Simulation summary

[HSE06 hybrid DFT] Ga7AlSb8 in F-43m, no. 216: calculated band gap = 0.8 eV
[HSE06 hybrid DFT] Mn16PdCr7O32 in P1, no. 1: volume = 11 Å³ per atom
[r2SCAN meta-GGA] Ti4ZnGa3 in Fmmm, (110) surface: work function = 4.4 eV
[r²SCANh] Tl8Ti8W7O34(SO6)F8 in C2: ΔE_f = -2.5 eV atom⁻¹